First-principles data

We ran r²SCAN on beta-ZnP2 and found that its √⟨u²⟩ per Cartesian component for Zn at 298 K is 0.091 Å and its √⟨u²⟩ per Cartesian component for P at 298 K is 0.080 Å. When SnC2O4 in C2/c, no. 15 is calculated with r2SCAN+rVV10 (remark: without LO-TO splitting), the maximum zone-center phonon frequency (no LO-TO splitting) is 1653 cm^-1. When SrCaZnSbAs in Cmc21 is calculated with r2SCAN and r2SCAN+rVV10, the n (E ∥ a) is 3.179, the refractive index for polarisation parallel to the b-axis is 3.096 and the refractive index for light polarized along the c axis is 3.069. When n-type conduction in LiP5 in Pna2_1, no. 33 is calculated with r2SCAN with spin–orbit coupling, the S (300 K, doping 1e+18 cm⁻³) is -509 μV/K, the S (300 K, doping 1e+19 cm⁻³) is -312 μV/K, the S (300 K, doping 1e+20 cm⁻³) is -131 μV/K and the S (300 K, doping 1e+21 cm⁻³) is -58 μV/K. We ran r2SCAN+U on V3Si2O8 in Pc (at 300 K) and found that its a-axis phonon thermal conductivity κph is 15 W/(m K), its κL,b is 15 W/(m K) and its lattice thermal conductivity along the c axis is 15 W/(m K). We ran r2SCAN with spin–orbit coupling on Ti2TeSe6 in C2/m, no. 12 (remark: The undoped crystal's own electrons and holes change the coefficient by 10 μV/K or more up to 10¹⁹ per cm³ at 300 K, up to 10²⁰ at 600 K and up to 10²⁰ at 900 K, and the second set's often at heavier doping and lower temperature too. Those values hang on the gap, and on giving electrons and holes the same relaxation time. r2SCAN usually makes a gap too narrow. HSE06 gives these bands a gap of 0.38 eV) and found that its undoped conductivity σ divided by scattering time τ at 300 K is 0.76 ×10¹⁸ per Ω m s, its undoped conductivity σ divided by scattering time τ at 600 K is 3.1 ×10¹⁸ per Ω m s and its undoped conductivity σ divided by scattering time τ at 900 K is 6.5 ×10¹⁸ per Ω m s. When TiSnO4 in Cm is calculated with r²SCAN, the √⟨u²⟩ per Cartesian component for Ti at 298 K is 0.068 Å, the √⟨u²⟩ per Cartesian component for Sn at 298 K is 0.057 Å and the √⟨u²⟩ per Cartesian component for O at 298 K is 0.073 Å. When YPd in Cmcm is calculated with r²SCAN (remark: without LO-TO splitting), the maximum zone-center phonon frequency (no LO-TO splitting) is 169 cm^-1. When GaAlSeS in P3m1 is calculated with r2SCAN and r2SCAN+rVV10 (remark: signs depend on the cell's orientation), the Pockels tensor component r33 is -1.57 pm/V, the Pockels tensor component r22 is -1.08 pm/V, the Pockels tensor component r51 is 0.59 pm/V and the Pockels tensor component r13 is 0.45 pm/V. We ran r2SCAN and r2SCAN+rVV10 on CaSrSe2 in R-3m, no. 166 and found that its εs is 10.5. We ran r2SCAN+rVV10 on SnSc2Te4 in C2/m, no. 12 (at a temperature of 300 K) and found that its lattice component of thermal conductivity (κl) is 1.4 W/(m K), its lattice contribution to thermal conductivity in the isotopically pure limit is 1.4 W/(m K), its phonon thermal conductivity for a grain size of 100 nm is 1.1 W/(m K), its lattice component of thermal diffusivity is 1.1 mm²/s, its constant-volume heat capacity is 1.26 MJ/(m³ K) and its heat-capacity-weighted anharmonic phonon linewidth as a percentage of frequency is 2.9. We ran r2SCAN and r2SCAN+rVV10 on Ba3As4 in Fdd2, no. 43 and found that its εs is 16.2.